{"compound": "orthorhombic BaP2Pd", "space_group": "Cmcm", "method": "optPBE-vdW", "formation energy [eV/atom]": -0.81}